Computed values

Crystal, System, Theory, Remark, Length of the shortest aluminum–oxygen bond [Å], d_max(Al–O) [Å], Substrate–adsorbate bond distance d(Al–F) [Å]
amorphous Al2O3 with 7.2 OH per nm², "surface Al atom (bonded to 4 O, and to F of the adsorbate; 2.4 Å below the adsorbate-free surface's top heavy atom) beside intact adsorbed MoF6, coverage 0.90 per nm²", r²SCAN+rVV10, "one small patch, and a learned potential made the glass; the surface is metastable, as it has a lower form; includes a rearrangement of the slab; at best metastable, as a reacted form is lower; a bond of the surface opens", 1.83, 1.90, 1.83